DFT results

Q: What does PBE0-D3(BJ)//ωB97X-D3(BJ) give for the gas-phase ion-pair formation e⁻ + Co(CO)2(NO)(CNMe) → Co(CO)2(CNMe)⁺ + NO⁻ + e⁻ (CNMe: methyl isocyanide) (remark: not checked against measurements)?
A: The 0 K thermochemical threshold energy is 7.81 eV.

Q: What does r2SCAN meta-GGA give for a single F atom inserted into amorphous Ta₂N (mean over cells, at the highest saddle of the easiest endless path) (remark: a learned potential made the glass)?
A: The distance from F to the nearest host atom is 2.04 Å and the coordination number of F is 4.7.

Task: estimate the PBEsol ΔSCF on r²SCAN+rVV10 geometries result for a Hf atom (in Cl3H2HfO3Sn; bonded to 2 O and 3 Cl) of the adsorbed product of the step Sn-O-H* + HfCl4 → Sn-O-HfCl3* + HCl (earlier: SnCl4 binds at O-H and loses Cl as HCl, then H2O replaces the grafted group's Cl with OH, releasing HCl (three times)) on α-cristobalite SiO₂ (101) with silanol number α_OH = 4.9 nm⁻² (single silanols) (coverage 0.61 per nm²) (remark: its lab check passed, but had no case like this; its calibration, in a metal, may not carry over; the product may have lower forms; less sure for a transition metal in a compound).
Answer: Hf 4f7/2 core ionization energy (relative to the vacuum level of the surface with no adsorbate, calibrated using one experimental peak) 22.70 eV

Q: What does PBE0-D3(BJ) on r²SCAN+rVV10 geometries give for the reaction Si-C + H2O → Si-OH + H-C of one molecule with one Si-C bond in non-crystalline silicon oxycarbide containing 9 atom % C but no H (simulation cell Si₄₂C₁₀O₆₄) (at one 1.87 Å bond picked as typical, with the attacked Si bonded to 2 O and 2 C, and the leaving C to 4 Si at angles of 101°, 105° and 127° to the bond) (remark: the glass is a bond-switching model)?
A: The calculated gamma-point energy gap of the simulation cell before exposure to the molecule is 6.84 eV, the calculated reactant-state energy gap of the cell at the Gamma point (molecule alongside) is 6.84 eV, the calculated zone-center band gap of the transition-state supercell is 6.52 eV and the calculated Γ-point band gap of the product supercell is 6.89 eV.

Q: What does PBEsol ΔSCF on r²SCAN+rVV10 geometries give for a C atom (bonded to 2 H, N and C) of intact adsorbed BuNH2 on Ru(0001), with a quarter layer of O in hcp hollows (2×2) (coverage 0.99 per nm²) (remark: not checked against measurements)?
A: The core-level C 1s binding-energy shift (relative to C bonded to 2 H, N and C in gaseous BuNH2, after adding the adsorbate-free surface's work function) is -0.44 eV.

Task: estimate the harmonic transition-state theory on optB88-vdW//rev-vdW-DF2 result for the H₂* + F* -> HF* + H* step on the Rh(111) slab (remark: the same calculation in rev-vdW-DF2 missed its lab check on barriers).
Answer: lg(k_f/s⁻¹) at 200 °C, site-normalised, unit coverages 10.2, lg(k_f/s⁻¹) at 300 °C, site-normalised, unit coverages 10.5, lg(k_f/s⁻¹) at 400 °C, site-normalised, unit coverages 10.7 and common logarithm of the rate constant of the back reaction in s⁻¹ per site, at 300 °C and unit coverages 7.2

Q: What does transition-state theory on rev-vdW-DF2//r²SCAN+rVV10 give for the reaction [C2H3O2]* + MoCl5 → Cl* + [C2H3O2]MoCl4* at a full inhibitor layer of acetic acid (bound by AcOH + OH* → C2H3O2* + H2O; 4.5 per nm²) on hydroxylated m-ZrO₂(-111) with 4.5 × 10¹⁴ bridging OH/cm² (1.33 nm² cell, gas at 10 Pa) (remark: not checked against measurements; an unconfirmed saddle; in the adsorbed product the ligand only bridges to the surface; other bonds change too; the product can fall back, so it assumes a further step that takes 1 s; with estimated vibrations)?
A: The log10(r_net / s⁻¹) per site at 250 °C, competing reactions neglected is -8.2, the log10(r_net / s⁻¹) per site at 400 °C, competing reactions neglected is -9.5 and the log10(r_net / s⁻¹) per site at 550 °C, competing reactions neglected is -10.3.

Q: What does ωB97M-V without VV10//ωB97X-D3(BJ) give for gaseous TaMeCl4 (name: tetrachloro(methyl)tantalum)?
A: The electric dipole moment is 1.19 D.

Task: estimate the optB88-vdW//rev-vdW-DF2 result for the reaction CH3N(C)CH2CN(CH3)CH3* + O* → CH3N(C)CH2CN(CH2)CH3* + OH* on Ni(111) (remark: the same calculation in rev-vdW-DF2 missed its lab check).
Answer: transition-state energy relative to the separately adsorbed reactants 1.44 eV

Q: What does PBEsol on r²SCAN+rVV10 geometries give for a free-standing (101) film of 5 cation layers cut from tetragonal (P42/nmc) HfO2 (indexed on a 3.6 × 3.6 × 5.2 Å cell, with 3 H2O taken up on each face per 45 Å² cell) (remark: not checked against measurements; it may have no barrier to the lower form; sensitive to the arrangement of H; only metastable)?
A: The absolute electrostatic potential energy difference between the vacuum regions on either side of the slab is 0.00 eV.

Task: estimate the CCSD(T)//ωB97X-D3(BJ) result for the gas-phase dissociative ionization e⁻ + Zn(SiMe3) → Zn + SiMe3⁺ + 2 e⁻ (remark: not checked against measurements).
Answer: 0 K thermochemical threshold energy 6.89 eV

Q: What does transition-state theory on optB88-vdW//r²SCAN+rVV10 give for the reaction aniline → NHPh* + H* (by N-H scission) on amorphous-like RuO₂ layer on Ru(0001) with 3.8 surface OH per nm² (modelling Ru's native oxide) (1.57 nm² cell, gas at 10 Pa) (remark: r2SCAN+rVV10 missed its lab check on sticking probabilities; its electronic state is in doubt; one patch of a glass that a learned potential made; with estimated vibrations)?
A: The log10 k_fwd (k_fwd in s⁻¹, adsorbed reactant) at 250 °C is 2.0.